First-principles data

formula; symmetry; theory; result
Cu2ZnSiTe2S2; C2; Boltzmann equation in r2SCAN+rVV10; "share of the lattice thermal conductivity that is tunnelling between modes at 300 K by the Boltzmann equation in r2SCAN 1.21 %; ratio of the lattice thermal conductivity in r2SCAN with dispersion forces at 300 K in the best direction to that in the worst 1.08; lattice thermal conductivity in r2SCAN with dispersion forces at 300 K in the worst direction 5.88 W/(m K); mean width of the phonons, as a share of their frequency, in r2SCAN with dispersion forces at 300 K 2.1 %; mean lattice thermal conductivity at 300 K by the Boltzmann equation in r2SCAN 6.14 W/(m K)"
CoPtF6; R-3; Boltzmann equation in r2SCAN; "share of the lattice thermal conductivity that is tunnelling between modes at 300 K by the Boltzmann equation in r2SCAN 3.00 %; mean width of the phonons, as a share of their frequency, at 300 K by the Boltzmann equation in r2SCAN 2.40 %"
HgIn2GeAs4; I-42m; Boltzmann equation in r2SCAN+rVV10; "share of the lattice thermal conductivity that is tunnelling between modes at 300 K by the Boltzmann equation in r2SCAN 2.03 %; mean width of the phonons, as a share of their frequency, at 300 K by the Boltzmann equation in r2SCAN 1.44 %"
KGeON; Pca2_1; Boltzmann equation in r2SCAN; "share of the lattice thermal conductivity that is tunnelling between modes at 300 K by the Boltzmann equation in r2SCAN 7.00 %; ratio of the best direction's lattice thermal conductivity to the worst's at 300 K by the Boltzmann equation in r2SCAN 3.31; lattice thermal conductivity in its worst direction at 300 K by the Boltzmann equation in r2SCAN 1.83 W/(m K); mean width of the phonons, as a share of their frequency, at 300 K by the Boltzmann equation in r2SCAN 2.10 %; mean lattice thermal conductivity in r2SCAN at 300 K 4.1 W/(m K)"
hexagonal Al4SiC4; -; Boltzmann equation in r2SCAN; "share of the lattice thermal conductivity that is tunnelling between modes at 300 K by the Boltzmann equation in r2SCAN 1.17 %; ratio of the best direction's lattice thermal conductivity to the worst's at 300 K by the Boltzmann equation in r2SCAN 1.62; lattice thermal conductivity in its worst direction at 300 K by the Boltzmann equation in r2SCAN 19.92 W/(m K); mean width of the phonons, as a share of their frequency, at 300 K by the Boltzmann equation in r2SCAN 0.89 %; mean lattice thermal conductivity at 300 K by the Boltzmann equation in r2SCAN 28.13 W/(m K); mean lattice thermal conductivity in r2SCAN at 300 K in grains of 50 nm 13.6 W/(m K)"
LiSi2N3; Cmc2_1; Boltzmann equation in r2SCAN; "share of the lattice thermal conductivity that is tunnelling between modes at 300 K by the Boltzmann equation in r2SCAN 0.56 %; ratio of the best direction's lattice thermal conductivity to the worst's at 300 K by the Boltzmann equation in r2SCAN 1.39; lattice thermal conductivity in its worst direction at 300 K by the Boltzmann equation in r2SCAN 50.70 W/(m K); mean width of the phonons, as a share of their frequency, at 300 K by the Boltzmann equation in r2SCAN 0.39 %; mean lattice thermal conductivity in r2SCAN at 300 K 62.73 W/(m K)"
SrWN3; P1; Boltzmann equation in r2SCAN+rVV10; "share of the lattice thermal conductivity that is tunnelling between modes at 300 K by the Boltzmann equation in r2SCAN 2.09 %; ratio of the best direction's lattice thermal conductivity to the worst's at 300 K by the Boltzmann equation in r2SCAN 2.08; lattice thermal conductivity in its worst direction at 300 K by the Boltzmann equation in r2SCAN 4.75 W/(m K); mean width of the phonons, as a share of their frequency, at 300 K by the Boltzmann equation in r2SCAN 1.35 %; mean lattice thermal conductivity at 300 K by the Boltzmann equation in r2SCAN 7.16 W/(m K); mean lattice thermal conductivity in r2SCAN with dispersion forces at 300 K in grains of 20 nm 3 W/(m K)"
Sc3SbTe3; I4_132; Boltzmann equation in r2SCAN; "share of the lattice thermal conductivity that is tunnelling between modes at 300 K by the Boltzmann equation in r2SCAN 8.96 %; mean width of the phonons, as a share of their frequency, at 300 K by the Boltzmann equation in r2SCAN 1.23 %"
BiZnVO5; P2_1/c; Boltzmann equation in r2SCAN; "share of the lattice thermal conductivity that is tunnelling between modes at 300 K by the Boltzmann equation in r2SCAN 27.87 %; ratio of the lattice thermal conductivity in r2SCAN at 300 K in the best direction to that in the worst 1.3; lattice thermal conductivity in r2SCAN at 300 K in the worst direction 1.38 W/(m K); mean width of the phonons, as a share of their frequency, in r2SCAN at 300 K 4.5 %; mean lattice thermal conductivity at 300 K by the Boltzmann equation in r2SCAN 1.61 W/(m K)"
Mg2CdZnS4; I-42m; Boltzmann equation in r2SCAN; "share of the lattice thermal conductivity that is tunnelling between modes at 300 K by the Boltzmann equation in r2SCAN 1.00 %; ratio of the best direction's lattice thermal conductivity to the worst's at 300 K by the Boltzmann equation in r2SCAN 1.34; lattice thermal conductivity in its worst direction at 300 K by the Boltzmann equation in r2SCAN 8.12 W/(m K); mean width of the phonons, as a share of their frequency, at 300 K by the Boltzmann equation in r2SCAN 1.20 %; mean lattice thermal conductivity in r2SCAN at 300 K 9.98 W/(m K)"
BaAl2Ti2O8; P-3; Boltzmann equation in r2SCAN; "share of the lattice thermal conductivity that is tunnelling between modes at 300 K by the Boltzmann equation in r2SCAN 8.63 %; ratio of the best direction's lattice thermal conductivity to the worst's at 300 K by the Boltzmann equation in r2SCAN 1.81; lattice thermal conductivity in its worst direction at 300 K by the Boltzmann equation in r2SCAN 2.41 W/(m K); mean width of the phonons, as a share of their frequency, in r2SCAN at 300 K 2.1 %; mean lattice thermal conductivity in r2SCAN at 300 K 3.71 W/(m K)"
MgTi2O2(PO4)2; P2_1/c; Boltzmann equation in r2SCAN; "share of the lattice thermal conductivity that is tunnelling between modes at 300 K by the Boltzmann equation in r2SCAN 10.82 %; ratio of the best direction's lattice thermal conductivity to the worst's at 300 K by the Boltzmann equation in r2SCAN 1.22; lattice thermal conductivity in its worst direction at 300 K by the Boltzmann equation in r2SCAN 5.41 W/(m K); mean width of the phonons, as a share of their frequency, at 300 K by the Boltzmann equation in r2SCAN 1.67 %; mean lattice thermal conductivity at 300 K by the Boltzmann equation in r2SCAN 5.82 W/(m K); mean lattice thermal conductivity in r2SCAN at 300 K in grains of 20 nm 2.95 W/(m K)"